Calculated properties

La2Si2O (Pmmn) was studied in DFT (r2SCAN), where its bulk modulus K equals 63 GPa.

Fe2Al2SiB6 (Cmmm) was studied in DFT (PBEsol), where its ΔHf equals -0.13 eV atom⁻¹.